Simulation summary

A random mixed crystal of Cu2HgGe0.467Sn0.533S4 (I-42m) was studied in r2SCAN, where its ΔH_mix equals 2.8 meV/atom, its regular-solution interaction parameter equals 0.089 eV per shared site, its ρ equals 5.56 g cm⁻³ and its excess volume relative to Vegard's law equals 0.0 %.